harmonic transition-state theory on optB88-vdW//rev-vdW-DF2 run on step SiH4* + F* → SiH3* + HF* on Mo(321) with a preadsorbed F coverage of 10.8 nm⁻², cell cross-section 1.11 nm^2 (remark: the same calculation in rev-vdW-DF2 missed its lab check on clean surfaces' barriers; the layer rearranges into a higher form than its reference, and a lower one may exist; an adsorbed state may be short-lived; it may split as it lands) finished: log10 of the forward rate constant in s⁻¹ (200 °C, per site at unit coverages) = -0.9, log10 of the forward rate constant in s⁻¹ (300 °C, per site at unit coverages) = 1.7, log10 of the forward rate constant in s⁻¹ (400 °C, per site at unit coverages) = 3.6
PBEsol ΔSCF on r2SCAN+rVV10 geometries run on α-cristobalite SiO2(101) surface with 4.9 single silanol groups per nm², surface O atom (bonded to H and Si, and to Sr of the adsorbate; 0.4 Å below the adsorbate-free surface's top heavy atom) beside intact adsorbed SrCp2, adsorption density 0.61 nm⁻² (remark: its lab check passed, but had no case like this) finished: core-level O 1s binding energy (from the vacuum level of the adsorbate-free surface, calibrated to one measured line) = 537.70 eV, core-level O 1s binding-energy shift (relative to the substrate's own line) = -0.24 eV
r²SCAN run on monoclinic HfO2 (P21/c), La-H pair (La(Hf)–H(i)), charge state -2 finished: Bader charge of O (one atom 4.0 Å from the defect's centre) = -1.27 e
a mean-field microkinetic model on r2SCAN+rVV10//rev-vdW-DF2 (worse than guessing on published processes) run on thermal ALD of CuAl on Al/Cu-terminated η2-CuAl(001) (axes b < c < a) from [CuCl]3, then AlCl3, then H2, doses: 10 Pa for 2 s then 100 Pa for 10 s then 100 Pa for 10 s, with 5 s purges (remark: this model missed its lab check; growth may be false or begin too cold, as the functionals may put it too far downhill; growth from the precursor alone may be false; saturation is unsure, as dense layers rebuild the surface; no growth of CuAl) finished: net Al growth per cycle (100 °C) = 0.00 atoms/nm², net Cu growth per cycle (100 °C) = 0.00 atoms/nm², net Al growth per cycle (200 °C) = 0.00 atoms/nm², net Cu growth per cycle (200 °C) = 0.14 atoms/nm²